Simulation summary

La4YSn3 (space group I4/mcm), (100) surface, 12.4 Å film
functional: r2SCAN
work function φ: 3.14 eV

NbCoCuIn (space group F-43m), (110) surface, 4.3 Å film
functional: PBEsol
work function φ: 4.48 eV

Sc2NO (space group C2/c), (001) surface, 4.4 Å film
functional: HSE06
work function φ: 2.35 eV

FeRhCu2(100) surface (space group I-4m2), t_film = 5.5 Å
functional: HSE06
remark: doubtful
work function φ: 4.26 eV

Sc5Ru4In(110) surface (space group P4/mmm), t_film = 9.1 Å
functional: HSE06
work function φ: 3.98 eV

BaSr2FeO5 (space group Immm), (010) surface, 11.7 Å film
functional: PBEsol
remark: doubtful
work function φ: 3.54 eV

WTiSi2C4(11-20) surface (space group P3m1), t_film = 4.7 Å
functional: HSE06
work function φ: 4.32 eV

Zr2NiCu(010) surface (space group P21/m), t_film = 8.3 Å
functional: vdW-DF-C09
work function φ: 3.38 eV